DFT results

At the r²SCAN level, PdTe5 [P2/m] shows a width of the photon-energy range with indefinite permittivity of 0.11 eV, a chroma in the L*a*b* color space of 2, a L* of 87, an a* (CIE 1976 L*a*b*) of 2, a CIE 1976 colour parameter b* of 1 and a smallest principal plasma frequency ħω_p of 2.03 eV.
At the GGA-PBEsol level, MnFe3Al4 [P4/mmm] shows a ρ of 5.83 g/cm^3, an E_compound − E_competing phases of 20 meV atom⁻¹ and a total DOS at the Fermi energy of 0.91 per eV per atom.